DFT results

[mBJ] CdPbTe2 (P3m1): average electron effective mass = 0.40 m₀
[PBEsol] KAuS (Cmcm), -2.4% uniaxial strain along [001], other dimensions held: average electron effective mass = 0.42 m₀